Computed values

compound  case  theory  remark  result
amorphous InGaZnO₄ cooled from the melt at 270 K/ps  O atom (bonded to 1 In and 3 Zn; 2.89 Å from the defect) at interstitial H (charge -1; as a hydroxyl; nearest metals Ga at 2.4 Å, In at 2.5 Å, Zn at 2.6 Å, In at 2.7 Å and Zn at 2.7 Å)  r2SCAN  not checked against measurements; a learned potential made the glass; it may ionize in a larger cell; metals trap two of the electrons, and in HSE06 such forms are almost never as stable as charge +1; includes a lasting rearrangement of the glass; without the cell's charged background, about 0.2 eV higher per unit of positive charge; with the core hole its sign may differ  initial-state O 1s binding-energy shift (relative to its element's mean in the defect-free film) -0.08 eV; initial-state O 1s binding-energy shift (relative to the same atom without the defect) 0.41 eV
non-crystalline In–Ga–Zn oxide with [In]:[Ga]:[Zn] = 2:3:1  O atom (bonded to 2 Ga and 1 Zn; to 1 In, 1 Ga and 1 Zn without the defect; 3.64 Å from the defect) at an O vacancy (charge 0; the missing O was bonded to 1 In and 3 Ga; nearest metals In at 1.8 Å, Ga at 2.0 Å, Ga at 2.3 Å, Ga at 2.3 Å and Zn at 3.5 Å)  r2SCAN  not checked against measurements; a learned potential made the glass; with the core hole its sign may differ  initial-state O 1s binding-energy shift (relative to its element's mean in the defect-free film) -0.65 eV; initial-state O 1s binding-energy shift (relative to the same atom without the defect) -0.18 eV
a-InZnO (In:Zn = 1:5)  O vacancy holding one H (charge +1)  r2SCAN  not checked against measurements; a learned potential made the glass; without the cell's charged background, about 0.2 eV higher per unit of positive charge; with the core hole its sign may differ; some sites include a lasting rearrangement of the glass  initial-state O 1s binding-energy shift (averaged over the O within 4 Å of the defect, relative to the same atoms without it, mean over 6 sites) 0.01 eV; initial-state O 1s binding-energy shift (averaged over the O within 4 Å of the defect, relative to the same atoms without it, lowest of 6 sites) -0.21 eV; initial-state O 1s binding-energy shift (averaged over the O within 4 Å of the defect, relative to the same atoms without it, highest of 6 sites) 0.18 eV
a-InGaO (In:Ga = 1:5)  O atom (bonded to 2 In and 1 Ga; 3.86 Å from the defect) at an O vacancy holding two H (charge +2; as one H on metal and a hydroxyl; the missing O was bonded to 1 In and 3 Ga; nearest metals Ga at 1.9 Å, Ga at 2.2 Å, Ga at 2.3 Å, In at 2.5 Å and Ga at 3.6 Å)  r2SCAN  not checked against measurements; a learned potential made the glass; without the cell's charged background, about 0.2 eV higher per unit of positive charge; with the core hole its sign may differ  initial-state O 1s binding-energy shift (relative to its element's mean in the defect-free film) 0.03 eV; initial-state O 1s binding-energy shift (relative to the same atom without the defect) 0.33 eV
amorphous In-Ga-Zn oxide (In:Ga:Zn = 4:2:3)  O atom (bonded to 3 In and 1 Zn; 2.62 Å from the defect) at interstitial H (charge -1; as H on metal; nearest metals In at 1.8 Å, In at 2.1 Å, Zn at 2.5 Å, Ga at 2.5 Å and Zn at 3.2 Å)  r2SCAN  not checked against measurements; a learned potential made the glass; usually not the lowest form at this charge; without the cell's charged background, about 0.2 eV higher per unit of positive charge; with the core hole its sign may differ  initial-state O 1s binding-energy shift (relative to its element's mean in the defect-free film) -0.55 eV; initial-state O 1s binding-energy shift (relative to the same atom without the defect) 0.00 eV
non-crystalline In–Ga–Zn oxide with [In]:[Ga]:[Zn] = 2:1:2  O atom (bonded to 1 In, 1 Ga and 1 Zn; 3.66 Å from the defect) at an O vacancy (charge +2; the missing O was bonded to 2 In and 2 Zn; nearest metals In at 2.4 Å, Zn at 2.7 Å, In at 2.8 Å, Zn at 3.2 Å and In at 3.6 Å)  r2SCAN  not checked against measurements; a learned potential made the glass; includes a lasting rearrangement of the glass; without the cell's charged background, about 0.2 eV higher per unit of positive charge; with the core hole its sign may differ  initial-state O 1s binding-energy shift (relative to its element's mean in the defect-free film) -0.21 eV; initial-state O 1s binding-energy shift (relative to the same atom without the defect) -0.02 eV
am-Ga₂O₃  O atom (bonded to 4 Ga; 3.92 Å from the defect) at an O vacancy holding one H (charge +1; as H on metal; the missing O was bonded to 4 Ga; nearest metals Ga at 1.8 Å, Ga at 2.1 Å, Ga at 2.2 Å, Ga at 2.3 Å and Ga at 3.4 Å)  r2SCAN  not checked against measurements; a learned potential made the glass; without the cell's charged background, about 0.2 eV higher per unit of positive charge; with the core hole its sign may differ  initial-state O 1s binding-energy shift (relative to its element's mean in the defect-free film) 0.69 eV; initial-state O 1s binding-energy shift (relative to the same atom without the defect) 0.15 eV
a-InZnO (In:Zn = 1:1)  O atom (bonded to 2 In and 1 Zn; 3.19 Å from the defect) at interstitial H (charge -1; as a hydroxyl; nearest metals Zn at 2.5 Å, In at 2.6 Å, In at 2.7 Å, Zn at 2.8 Å and In at 2.8 Å)  r2SCAN  not checked against measurements; a learned potential made the glass; it may ionize in a larger cell; metals trap two of the electrons, and in HSE06 such forms are almost never as stable as charge +1; includes a lasting rearrangement of the glass; without the cell's charged background, about 0.2 eV higher per unit of positive charge; with the core hole its sign may differ  initial-state O 1s binding-energy shift (relative to its element's mean in the defect-free film) -0.54 eV; initial-state O 1s binding-energy shift (relative to the same atom without the defect) 0.04 eV
amorphous In-Zn oxide (In:Zn = 2:1)  O atom (bonded to 3 In; 2.42 Å from the defect) at interstitial H (charge -1; as H on metal; nearest metals In at 1.8 Å, In at 2.1 Å, In at 2.7 Å, Zn at 3.1 Å and Zn at 3.4 Å)  r2SCAN  not checked against measurements; a learned potential made the glass; usually not the lowest form at this charge; without the cell's charged background, about 0.2 eV higher per unit of positive charge; with the core hole its sign may differ  initial-state O 1s binding-energy shift (relative to its element's mean in the defect-free film) -0.06 eV; initial-state O 1s binding-energy shift (relative to the same atom without the defect) -0.16 eV
non-crystalline In–Ga–Zn oxide with [In]:[Ga]:[Zn] = 2:2:1  O atom (bonded to 3 In and 1 Ga; 3.37 Å from the defect) at interstitial H (charge -1; as H on metal; nearest metals Zn at 1.9 Å, In at 1.9 Å, In at 2.1 Å, In at 3.2 Å and In at 3.3 Å)  r2SCAN  not checked against measurements; a learned potential made the glass; usually not the lowest form at this charge; without the cell's charged background, about 0.2 eV higher per unit of positive charge; with the core hole its sign may differ  initial-state O 1s binding-energy shift (relative to its element's mean in the defect-free film) -0.45 eV; initial-state O 1s binding-energy shift (relative to the same atom without the defect) 0.08 eV
amorphous In-Ga-Zn oxide (In:Ga:Zn = 1:1:2)  O atom (bonded to 2 In, 1 Ga and 1 Zn; to 2 In and 1 Ga without the defect; 3.85 Å from the defect) at interstitial H (charge +1; as a hydroxyl; nearest metals Zn at 2.3 Å, Ga at 2.4 Å, Ga at 2.7 Å, Zn at 2.9 Å and Zn at 3.1 Å)  r2SCAN  not checked against measurements; a learned potential made the glass; includes a lasting rearrangement of the glass; without the cell's charged background, about 0.2 eV higher per unit of positive charge; with the core hole its sign may differ  initial-state O 1s binding-energy shift (relative to its element's mean in the defect-free film) -0.42 eV; initial-state O 1s binding-energy shift (relative to the same atom without the defect) 0.65 eV
a-InZnO (In:Zn = 1:3)  O atom (bonded to 1 In and 3 Zn; 2.86 Å from the defect) at interstitial H (charge -1; as H on metal; nearest metals Zn at 1.6 Å, Zn at 1.7 Å, In at 2.7 Å, Zn at 2.7 Å and In at 2.8 Å)  r2SCAN  not checked against measurements; a learned potential made the glass; usually not the lowest form at this charge; without the cell's charged background, about 0.2 eV higher per unit of positive charge; with the core hole its sign may differ  initial-state O 1s binding-energy shift (relative to its element's mean in the defect-free film) 0.47 eV; initial-state O 1s binding-energy shift (relative to the same atom without the defect) 0.26 eV
non-crystalline In–Ga–Zn oxide with [In]:[Ga]:[Zn] = 1:1:4  O atom (bonded to 3 In and 1 Zn; 3.11 Å from the defect) at an O vacancy holding one H (charge -1; as H on metal; the missing O was bonded to 4 Zn; nearest metals Zn at 1.5 Å, Zn at 1.7 Å, In at 2.1 Å, Zn at 2.7 Å and Zn at 3.3 Å)  r2SCAN  not checked against measurements; a learned potential made the glass; it may ionize in a larger cell; metals trap two of the electrons, and in HSE06 such forms are almost never as stable as charge +1; without the cell's charged background, about 0.2 eV higher per unit of positive charge; with the core hole its sign may differ  initial-state O 1s binding-energy shift (relative to its element's mean in the defect-free film) -0.19 eV; initial-state O 1s binding-energy shift (relative to the same atom without the defect) -0.07 eV
a-GaZnO (Ga:Zn = 1:5)  O atom (bonded to 1 Ga and 3 Zn; to 1 Ga and 2 Zn without the defect; 3.67 Å from the defect) at an O vacancy (charge +2; the missing O was bonded to 4 Zn; nearest metals Zn at 2.4 Å, Zn at 2.5 Å, Zn at 2.5 Å, Zn at 2.7 Å and Zn at 3.6 Å)  r2SCAN  not checked against measurements; a learned potential made the glass; without the cell's charged background, about 0.2 eV higher per unit of positive charge; with the core hole its sign may differ  initial-state O 1s binding-energy shift (relative to its element's mean in the defect-free film) 0.59 eV; initial-state O 1s binding-energy shift (relative to the same atom without the defect) 0.79 eV
amorphous In2O3  O atom (bonded to 4 In; 3.36 Å from the defect) at an O vacancy holding one H (charge +1; as H on metal; the missing O was bonded to 3 In; nearest metals In at 2.0 Å, In at 2.2 Å, In at 2.5 Å, In at 3.2 Å and In at 3.7 Å)  r2SCAN  not checked against measurements; a learned potential made the glass; without the cell's charged background, about 0.2 eV higher per unit of positive charge; with the core hole its sign may differ  initial-state O 1s binding-energy shift (relative to its element's mean in the defect-free film) 0.11 eV; initial-state O 1s binding-energy shift (relative to the same atom without the defect) 0.04 eV
amorphous In-Ga-Zn oxide (In:Ga:Zn = 1:3:6)  O atom (bonded to 2 Ga and 1 Zn; 3.90 Å from the defect) at interstitial H (charge +1; as a hydroxyl; nearest metals Zn at 2.2 Å, Zn at 2.4 Å, Zn at 2.4 Å, Ga at 2.6 Å and Zn at 2.8 Å)  r2SCAN  not checked against measurements; a learned potential made the glass; includes a lasting rearrangement of the glass; without the cell's charged background, about 0.2 eV higher per unit of positive charge; with the core hole its sign may differ  initial-state O 1s binding-energy shift (relative to its element's mean in the defect-free film) 0.00 eV; initial-state O 1s binding-energy shift (relative to the same atom without the defect) 0.24 eV